Pd5 Ti3 (P4/mmm) by optB86b-vdW -> density of states within about 0.2 eV of the Fermi energy 0.716 states/eV per atom
Cu2 Hf1 La1 (P4/mmm), same cell size and shape as LaHfRh$_{2}$ by PET-OMat-S (machine-learned potential) (remark: without LO-TO splitting) -> highest Γ-point phonon frequency 146 1/cm
Mn3Co4Ge2 (P-3m1) by DFT (PBEsol) (remark: without LO-TO splitting) -> highest Γ-point phonon frequency 286 1/cm
Hf1 N3 Ti1 V1 (P3m1), biaxially strained by -1.6% in the (0001) plane by DFT (r2SCAN) -> ε$_{⊥}$ (normal to the (0001) plane) 1.318 %
Co1 Mo1 Ru4 (R3) by PET-OMat-S (machine-learned potential) -> bulk modulus B$_{0}$ 275 GPa
In4 Sr1 Y1 (I-4m2) by DFT (r2SCAN) -> lowest optical phonon frequency at Γ (imaginary shown as negative) -42.05 1/cm
Hg5 S2 Se2 Te1 (R3m) by DFT (r2SCAN) -> lowest optical phonon frequency at Γ (imaginary shown as negative) 13.64 1/cm
Al1 As2 Ga3 Sb2 (R3m), -1% [1-100] uniaxial strain by MACE-MPA-0 (machine-learned potential) -> lowest optical phonon frequency at Γ (imaginary shown as negative) 40.35 1/cm